Calculated properties

We ran r²SCAN on HSE06 geometries on N on Ga's site in wurtzite GaN (P63mc) (charge +1, spin 1/2, about C3v symmetry, nucleus: Ga with 4 N at 1.87 to 1.96 Å, 3.51 Å from the atom with the most spin, mean of 3 alike) and found that its quadrupole coupling eQVzz/h of ⁶⁹Ga is -19.8 MHz and its net spin on the atom (in its Voronoi cell) is 0.001 electrons.